According to GGA-PBE, NbW (010) [Cmmm] (11.3 Å thick film) has a work function of 4.59 eV. According to GGA-PBEsol, Cl substituting for S in MnS [R-3m] (1 in 14) (remark: doubtful) has a total magnetic moment per cell of 0.001 μ_B and a maximum local spin moment of 3.991 μ_B. According to PBE+D3(BJ), B$_{2}$Ba$_{2}$CaO$_{6}$ (100) [C2/m] (8.4 Å thick film) (remark: doubtful: it includes the strain energy of another functional's geometry) has a γ$_{surf}$ of 1.16 J/m^2. At the HSE06@PBE level, CdMgS$_{4}$Zn$_{2}$ (11$\bar{2}$0) [P3m1] (3.9 Å thick film) shows a computed smallest valence-to-conduction band gap at the same k-point of 3.986 eV. According to vdW-DF-cx, the (110) surface of Ti2GaAl [Pmmm] (6.9 Å film) has a work function of 4.11 eV. At the DFT-LDA level, an isolated sheet of CdTeMoO₆ [P4̄2₁m] (2L) shows a conduction band minimum below the vacuum level of 5.33 eV. According to GGA-PBEsol, NbP$_{2}$Ta (010) [Pmm2] (5.0 Å thick film) has a γ$_{surf}$ of 3.08 J/m^2. According to DFT-LDA, FeB-type SiTi (001) (10.0 Å thick film) has a density of states N(E) averaged over approximately E$_{F}$ ± 0.2 eV of 0.885 states/eV per atom. According to GGA-PBE, Zr3Ga2 [P4/mbm] (remark: doubtful: it includes the strain energy of another functional's geometry) has a ΔH$_{f}$ of -0.54 eV atom⁻¹. According to MACE-MPA-0+D3(BJ) (machine-learned potential), a neutral iron vacancy in FeSeTe [Pmn2$_{1}$] (24-atom cell, μ$_{i}$ = μ$_{i}$(pure element)) has a defect formation enthalpy ΔH$_{f}$ of 1.18 eV. At the GGA-PBEsol level, BiNaS$_{2}$ (11$\bar{2}$0) [R$\bar{3}$m] (6.1 Å thick film) shows a mean distance to the closest neighbouring atom of 2.757 angstrom, a film thickness (nucleus to nucleus) of 3.861 angstrom and a shortest interatomic distance of 2.693 angstrom. At the Buckingham (force field) level, O$_{2}$Ti (001) [Pnma] (4.5 Å thick film) shows a γ$_{surf}$ of 0.74 J/m^2. When O2Ti (rutile, P42/mnm) is measured, the mean surface energy is 2.2 J/m² (surface enthalpy).